Computed values

Q: What does r2SCAN+U+rVV10 give for rhombohedral NiCo3O8 [R-3m] (at T = 600 K)?
A: The lattice thermal conductivity within one 100 nm grain (a) is 53 W/(m K), the lattice thermal conductivity within one 100 nm grain (b) is 53 W/(m K) and the lattice thermal conductivity within one 100 nm grain (c) is 1.8 W/(m K).

Task: estimate the r2SCAN meta-GGA result for Sr3B2N4 [Pm-3m].
Answer: volume 16.5 Å³/atom

Task: estimate the r2SCAN meta-GGA result for stannite Cu2ZnGeS4 [I-42m] (at 600 K).
Answer: median free path (heat carriers) 67 nm, median speed (heat carriers) 2.7 km/s and median lifetime (heat carriers) 24 ps

Task: estimate the r2SCAN+rVV10 and r2SCAN result for cotunnite-type SnCl2 [Pnma].
Answer: strongest infrared line 44 cm-1, strongest infrared line's intensity 353 km/mol, total infrared intensity 863 km/mol and highest polar longitudinal frequency 260 cm-1